Computed values

Q: What does r2SCAN+U give for Rb2V(PO4)2 (space group P-1) (element: Li)?
A: The mean binding energy of lithium atoms in the host's interstices is 2.95 eV, the average Li intercalation voltage is 2.95 V, the volumetric swelling on lithium uptake is 2.6 % and the E_hull of the Li-filled phase (that phase excluded from the hull) is 18 meV atom⁻¹.

Q: What does r2SCAN+U give for NiV2O6 (space group C2/m) (element: Li)?
A: The mean binding energy of lithium atoms in the host's interstices is 2.95 eV, the average Li intercalation voltage is 2.95 V, the volumetric swelling on lithium uptake is -14.8 % and the E_hull of the Li-filled phase (that phase excluded from the hull) is 27 meV atom⁻¹.

Task: estimate the r²SCAN result for K4MgCrMo2O12 (space group P-3) (element: Li).
Answer: mean binding energy of lithium atoms in the host's interstices 1.91 eV, average Li intercalation voltage 1.91 V, volumetric swelling on lithium uptake -1.5 %, lithium uptake in atoms per formula unit 1 and E_hull of the Li-filled phase (that phase excluded from the hull) 74 meV atom⁻¹

Task: estimate the r2SCAN+U result for TiV2MoO10 (space group Pmn21) (element: Li).
Answer: mean binding energy of lithium atoms in the host's interstices 3.05 eV, average Li intercalation voltage 3.05 V, volumetric swelling on lithium uptake -5.6 %, lithium uptake in atoms per formula unit 1 and E_hull of the Li-filled phase (that phase excluded from the hull) 35 meV atom⁻¹

Q: What does r2SCAN+U give for trigonal K2V(PO4)2 (space group P-3, no. 147) (element: Li)?
A: The mean binding energy of lithium atoms in the host's interstices is 2.93 eV, the average Li intercalation voltage is 2.93 V, the volumetric swelling on lithium uptake is 3.7 % and the E_hull of the Li-filled phase (that phase excluded from the hull) is 27 meV atom⁻¹.